[DFT (PBEsol)] ordered Al0.75In0.25 (space group I4/mmm, tetragonal), neutral In on the Al site (InAl) (site 1 of 2), 36-site supercell: DOS within ~0.4 eV of EF = 0.455 states/eV per atom
[HSE06@PBE] LiF (space group Fm-3m), (110) surface, 4.3 Å film: ionization potential (IP) = 8.64 eV; vs experiment: LiF (Fm-3m): ionisation energy = 12 eV (approximate value, top of F 2p valence band)